Computed values

crystal  case  functional  remark  nuclear quadrupole coupling constant C_Q of ¹⁷O [MHz]  asymmetry parameter of the nuclear quadrupole interaction
underdense amorphous InGaZnO₄ of density 5.53 g/cm³  O atom (bonded to 1 In, 1 Ga and 2 Zn; 3.66 Å from the defect) at interstitial H (charge -1; as H on metal; nearest metals Zn at 1.8 Å, In at 1.9 Å, Zn at 2.5 Å, Ga at 2.8 Å and In at 3.1 Å)  r2SCAN  such values missed their lab check; a learned potential made the glass; usually not the lowest form at this charge  3.62  0.69